Computed values

formula & functional & remark & result \\
\hline
MoSTe/platinum ditelluride vdW heterojunction & r2SCAN+rVV10 with HSE06 band edges & - & CBO (MoSTe − PtTe$_2$) 0.551 eV \\
platinum ditelluride/bismuth triiodide vdW heterojunction & r2SCAN+rVV10 with HSE06 band edges & unreliable, as it has next to no gap & CBO (PtTe$_2$ − BiI$_3$) 0.725 eV \\
MoSSe/palladium diselenide vdW heterojunction & r2SCAN+rVV10 with HSE06 band edges & - & CBO (MoSSe − PdSe$_2$) 0.0488 eV \\
WSTe on PtS2 & r2SCAN+rVV10 with HSE06 band edges & unreliable, as it has next to no gap & CBO (WSTe − PtS$_2$) 1.15 eV \\